{"formula": "BaF₂(111) [Fm3̄m] deposited on LaSeF(0001) [P6₃/mmc]", "xc": "r2SCAN+rVV10", "work of separation [J/m²]": 0.930, "shortest distance across [Å]": 2.55, "interface dipole [eV]": -3.11}
{"formula": "TiO₂(112) [I4₁/amd]/Sb₂Se₃(100) [Pnma] interface", "xc": "r2SCAN+rVV10 with HSE06 band edges", "valence offset (film less substrate) [eV]": -2.80, "conduction offset (film less substrate) [eV]": -0.552, "experimental value": "the interface of TiO2 with Sb2Se3: conduction band offset 0.74 eV (Sb2Se3's edge is the higher, film, from valence band offset and separately derived band gaps, HAXPES Kraut method)"}
{"formula": "VNi₃(001) [I4/mmm] deposited on Cu(100) [Fm3̄m], lattice match 2", "xc": "r2SCAN+rVV10", "work of separation [J/m²]": 4.99, "shortest distance across [Å]": 2.52, "contact potential [eV]": 0.186}
{"formula": "WS₂(0001) [P6₃/mmc]/Al₄CO₄(010) [Cmc2₁] interface", "xc": "r2SCAN+rVV10 with HSE06 band edges", "valence offset (film less substrate) [eV]": 2.91, "conduction offset (film less substrate) [eV]": -0.792}
{"formula": "KTaO3", "sg": "R-3", "xc": "DFT-r2SCAN", "strain at the best match to GaN(0001) that keeps its symmetry [%]": 1.4, "smallest cell that fits GaN(0001) within 2% [Å²]": 26, "strain at the best simple match to GaN(0001) that keeps its symmetry [%]": 1.4, "strain at the best simple match to GaN(0001) [%]": 1.4}
{"formula": "BaF₂(111) [Fm3̄m]/CaMg₂As₂(0001) [P3̄m1] interface, lattice match 2", "xc": "r2SCAN+rVV10 with HSE06 band edges", "valence offset (film less substrate) [eV]": -6.27, "conduction offset (film less substrate) [eV]": 0.719}
{"formula": "HfN(100)/monolayer Bi₂Te₃ junction", "xc": "r2SCAN+rVV10", "unrelaxed work of separation [J/m²]": 1.31, "spacing [Å]": 2.92, "work function of the contact [eV]": 2.27, "change of vacuum level on adding the sheet [eV]": 1.77}
{"formula": "Fm-3m LiF(100) on P-4m2 InGaP2(001) [zincblende (100)]", "xc": "r2SCAN+rVV10", "work of separation [J/m²]": 0.372, "shortest distance across [Å]": 2.20, "interface dipole [eV]": -1.40}
{"formula": "NaNbO₃/NaSbO₃ heterostructure on LSAT(001)", "xc": "a dielectric-dependent hybrid with spin–orbit coupling", "hole barrier from the first layer into the second [eV]": 0.682, "calculated first layer's gap [eV]": 3.54, "calculated second layer's gap [eV]": 3.63}
{"formula": "PtTeS on ZrS2", "xc": "r2SCAN+rVV10 with HSE06 band edges", "remark": "this method failed a lab check: barrier for holes", "hole barrier from the lower sheet into the upper [eV]": -0.494}
{"formula": "TiO₂(101) [I4₁/amd]/HfS₂(0001) [P3̄m1] interface", "xc": "r2SCAN+rVV10 with HSE06 band edges", "valence offset (film less substrate) [eV]": -1.58, "conduction offset (film less substrate) [eV]": 0.163}
{"formula": "RuO₂(110) [P4₂/mnm] deposited on SnO₂(100) [P4₂/mnm]", "xc": "r2SCAN+rVV10", "shortest distance across [Å]": 2.11, "interface dipole [eV]": -1.47}
{"formula": "TiGe₂(010) [Fddd] deposited on Ba₃As₂O₈(0001) [R3̄m]", "xc": "r2SCAN+rVV10", "shortest distance across [Å]": 3.32, "interface dipole [eV]": 1.05}
{"formula": "Fm-3m SrCl2(110) on Fm-3m HfO2(110)", "xc": "r2SCAN+rVV10", "work of separation [J/m²]": 1.41, "shortest distance across [Å]": 2.48, "interface dipole [eV]": -0.392}
{"formula": "KF(100) [Fm3̄m]/CdP₂(100) [Pna2₁] interface, lattice match 2", "xc": "r2SCAN+rVV10 with HSE06 band edges", "valence offset (film less substrate) [eV]": -4.48, "conduction offset (film less substrate) [eV]": 1.81}
{"formula": "PtSb(101̄0) [P6₃/mmc] on MgO(100) [Fm3̄m]", "xc": "r2SCAN+rVV10 with HSE06 band edges", "remark": "this method failed a lab check: a barrier's change between two metals on one substrate", "electron barrier [eV]": 4.62, "hole barrier [eV]": 2.07}